compound & case & functional & remark & thermochemical reaction threshold ΔE(0 K) [eV] \\
\hline
dissociative electron attachment to gas-phase MoH producing Mo⁻ and H & - & PBE0-D3(BJ)//ωB97X-D3(BJ) & not checked against measurements & 1.91 \\
dissociative electron capture by gaseous PtBr(CO) to give Pt(CO)⁻ and atomic bromine & - & PBE0-D3(BJ)//ωB97X-D3(BJ) & not checked against measurements & 1.59 \\
PF2⁺ formation from gas-phase PF2Cl (e⁻ + PF2Cl → PF2⁺ + Cl + 2e⁻) & - & ωB97M-V//ωB97X-D3(BJ) & not checked against measurements & 12.48 \\
the gas-phase dissociative electron attachment e⁻ + SiMe2(OEt)2 → SiMe2(OEt)⁻ + OEt & - & r2SCAN-D4//ωB97X-D3(BJ) & not checked against measurements; a structure keeps a stray imaginary mode & 4.02 \\
gas-phase dissociative electron attachment e⁻ + Ta(NtBu)(NEt2)2 → Ta(NtBu)(NEt2)⁻ + NEt2 & - & ωB97M-V//ωB97X-D3(BJ) & not checked against measurements & 3.27 \\
the gas-phase dissociative electron attachment e⁻ + TiCl3(OH) → TiCl2(OH)⁻ + Cl & - & CCSD(T)//ωB97X-D3(BJ) & not checked against measurements; some of this molecule's thresholds have a large triples correction; a structure keeps a stray imaginary mode & 2.71 \\
the gas-phase dissociative electron attachment e⁻ + Ir(Me-amd)(CO)2 → Ir(CO)2⁻ + Me-amd & Me-amd: N,N'-dimethylacetamidinato & PBE0-D3(BJ)//ωB97X-D3(BJ) & not checked against measurements & 2.29 \\
gas-phase negative ion formation via e⁻ + (SiH3)2O → SiH2(OSiH3) + H⁻ & - & PBE0-D3(BJ)//ωB97X-D3(BJ) & not checked against measurements & 3.15 \\
EI fragmentation Rh(CO)(NH3) + e⁻ → [CO]⁺ + Rh(NH3) + 2e⁻ (gas phase) & - & CCSD(T)//ωB97X-D3(BJ) & not checked against measurements; spin-contaminated & 16.74 \\
gas-phase dissociative electron attachment e⁻ + YCl2(OMe) → YCl2 + OCH3⁻ & - & PBE0-D3(BJ)//ωB97X-D3(BJ) & not checked against measurements & 3.47 \\
the gas-phase dissociative electron attachment e⁻ + Si(SiH3)F → Si(SiH3) + F⁻ & - & CCSD(T)//ωB97X-D3(BJ) & not checked against measurements & 2.62 \\
gas-phase dissociative ionization e⁻ + CoCp(NH3) → CoCp + NH3⁺ + 2 e⁻ & - & ωB97M-V//ωB97X-D3(BJ) & not checked against measurements & 11.41 \\
production of NH2⁻ plus YH2 by dissociative attachment of a free electron to vapor-phase YH2(NH2) & - & CCSD(T)//ωB97X-D3(BJ) & not checked against measurements & 3.70 \\
gas-phase ion-pair formation e⁻ + GaMe(OH) → Ga(OH)⁺ + CH3⁻ + e⁻ & - & PBE0-D3(BJ)//ωB97X-D3(BJ) & not checked against measurements & 10.52 \\
gas-phase negative ion formation via e⁻ + SeF6 → SeF5 + F⁻ & - & B2GP-PLYP-D3(BJ)//ωB97X-D3(BJ) & not checked against measurements & 0.29 \\
the gas-phase dissociative electron attachment e⁻ + TeH(tBu) → TeH + tBu⁻ & - & PBE0-D3(BJ)//ωB97X-D3(BJ) & not checked against measurements & 2.14 \\
gas-phase dissociative electron attachment e⁻ + allyl → CH2CHCH + H⁻ & parent molecule: allyl radical & B2GP-PLYP-D3(BJ)//ωB97X-D3(BJ) & not checked against measurements & 4.10 \\
formation of the CH2Br⁺/CH3⁻ ion pair in electron collisions with free C2H5Br molecules & parent molecule: bromoethane & CCSD(T)//ωB97X-D3(BJ) & not checked against measurements & 12.31 \\
SnH2Cl⁺ formation from gas-phase SnH2Cl2 (e⁻ + SnH2Cl2 → SnH2Cl⁺ + Cl + 2e⁻) & - & CCSD(T)//ωB97X-D3(BJ) & not checked against measurements & 11.74 \\
AsS⁺ formation from gas-phase AsS2 (e⁻ + AsS2 → AsS⁺ + S + 2e⁻) & - & CCSD(T)//ωB97X-D3(BJ) & not checked against measurements & 10.33 \\
the gas-phase dissociative ionization e⁻ + WOCl4(SMe2) → WOCl3(SMe2)⁺ + Cl + 2 e⁻ & - & B2GP-PLYP-D3(BJ)//ωB97X-D3(BJ) & not checked against measurements & 9.99 \\
gas-phase ion-pair formation e⁻ + InH2Me → InHMe⁺ + H⁻ + e⁻ & - & CCSD(T)//ωB97X-D3(BJ) & not checked against measurements & 8.55 \\
gas-phase dissociative electron attachment e⁻ + TiF2(NMe2) → TiF(NMe2)⁻ + F & - & B2GP-PLYP-D3(BJ)//ωB97X-D3(BJ) & not checked against measurements; spin-contaminated & 6.12 \\
gas-phase dissociative electron attachment e⁻ + TeMe(NCO) → TeMe⁻ + NCO & - & ωB97M-V//ωB97X-D3(BJ) & not checked against measurements & 0.89 \\